Calculated properties

| formula | space group | method | result |
|---|---|---|---|
| Hf₄ZrZn₅ | P4/mmm | r2SCAN meta-GGA | theoretical electronic band gap 0.00 eV |
| V₆PdGa | Pm3̄ | r2SCAN meta-GGA | second-order elastic constant C11 307 GPa; second-order elastic constant C12 81.6 GPa; second-order elastic constant C44 69.5 GPa |